| formula | symmetry | system | method | remark | result |
|---|---|---|---|---|---|
| Sc3Ru2Au | P4/mmm | - | r2SCAN | - | average volume per atom 17.2 Å³ per atom |
| (10-10) La3BiSe2 surface | P-3m1 | 11.4 Å thick layer | SCAN+rVV10 | - | electronic DOS in a window of about ±0.2 eV centered on the Fermi energy 0.584 states/eV per atom |
| Cd2Hg3Se3Te2 | Cm | P incorporated on the Se sublattice (site 3 of 3), 1 of 9 replaced | PBEsol+D3(BJ) | doubtful: it includes the strain energy of another functional's geometry | substitution energy E_sub 1.33 eV |
| (11-20) CuTiGe surface | P63mc | 8.1 Å thick layer | OFR2 | doubtful: it includes the strain energy of another functional's geometry | surface energy 1.71 J/m² |
| MgScNi | Cmcm | - | r2SCAN | - | cell parameter a 3.370 Å; cell parameter along the b axis 17.62 Å; unit-cell parameter c 3.759 Å; ρ_calc 3.808 g/cm^3; mean NN distance 2.589 Å; shortest nearest-neighbor distance 2.438 Å |
| Hf2TaS3Se3 | - | sheet | HSE06 | - | electronic DOS in a window of about ±0.4 eV centered on the Fermi energy 0.303 states/eV per atom |
| (110) Mo3Cr surface | P4/mmm | 6.5 Å thick layer | PBEsol+DMFT | - | largest long-lived d-shell local moment in the paramagnetic state 0.590 μ_B; max. d-shell μ_inst 2.177 μ_B; QP mass enhancement 1.258 |
| La2Pt2Pd4B | I4/mmm | Zn incorporated on the Pt sublattice, 1 of 8 replaced | r2SCAN | - | substitution energy E_sub 1.96 eV |
| (100) SrSnS2 surface | P21/m | 8.4 Å thick layer | HSE06 | - | ionisation energy 4.86 eV |
| YPdAs | P31m | - | HSE06 | - | calculated HOMO-LUMO energy gap ΔEHL 0.059 eV |
| MgSc5Se6 | C2/m | neutral Se vacancy (site 2 of 2), 36-atom cell, from the pure elements | PBEsol | - | formation energy E_f 3.40 eV |
| Y3PdCu2 | P4/mmm | neutral Y vacancy (next to 4 Cu and 4 Pd), 24-atom cell, from the pure elements | r2SCAN | doubtful | formation energy E_f 2.19 eV |
| CsRbK2Ca4Sb4 | I4mm | - | PBEsol | - | heat of formation -0.81 eV per atom |
| W2N (ditungsten nitride) | P63/mmc | neutral N monovacancy, supercell size: 24 atoms | PBEsol | - | electronic DOS in a window of about ±0.4 eV centered on the Fermi energy 0.677 states/eV per atom |
| GeS2 (germanium disulfide) | P42/nmc | Cr incorporated on the Ge sublattice, 1 of 8 replaced | r²SCAN+D3(BJ) | - | total spin magnetic moment of the cell 2 μ_B; largest on-site spin moment 1.926 μ_B |
| Zn3Ta2NbF18 | Immm | - | PBEsol | doubtful: the average over energy may be far from the value at the Fermi level itself, and can even change the other way | electronic DOS in a window of about ±0.4 eV centered on the Fermi energy 1.014 states/eV per atom |
| Ti2Cr2CN3 | R-3m | neutral C-on-N antisite defect (next to 6 Ti), supercell size: 32 atoms | HSE06 | - | electronic DOS in a window of about ±0.4 eV centered on the Fermi energy 0.251 states/eV per atom; spin polarisation of the electronic states near the Fermi level 24.79 %; total spin magnetic moment of the cell 20.51 μ_B; largest on-site spin moment 2.598 μ_B |
| CuIn | P63/mmc | - | HSE12s | doubtful | electronic DOS in a window of about ±0.4 eV centered on the Fermi energy 0.341 states/eV per atom |
| HfAgCu | P4/mmm | - | r2SCAN | - | calculated band gap Eg 0.00 eV |
| (11-20) Ca2LaN2 surface | R-3m | 7.4 Å thick layer | r²SCAN+SOC | - | electronic DOS in a window of about ±0.2 eV centered on the Fermi energy 0.180 states/eV per atom |
| (101) ZrW4Mo5 surface | P4/mmm | 6.2 Å thick layer | EAM (force field) | - | surface energy 2.66 J/m² |
| CoAlSi | F-43m | Cu incorporated on the Co sublattice, 1 of 8 replaced | PBEsol | - | substitution energy E_sub 0.54 eV |
| (100) BiInSe3 surface | Pnma | 9.8 Å thick layer | HSE06 | - | ionisation energy 6.50 eV |
| (010) Pb2HgS2I2 surface | C2/m | 8.9 Å thick layer | r²SCAN+SOC | doubtful: it includes the strain energy of another functional's geometry | surface energy 0.18 J/m² |